## PdBi2 (I4/mmm, no. 139), neutral bismuth on the palladium site (BiPd), 27-atom cell, Pd-rich
PBE+D3(BJ) results
defect formation energy: 2.67 eV

## NbTiO4 (P-42_1m, no. 113), neutral titanium on the niobium site (TiNb), 24-atom cell, from the pure elements
DFT-PBE results
remark: doubtful: it includes the strain energy of another functional's geometry
defect formation energy: -1.66 eV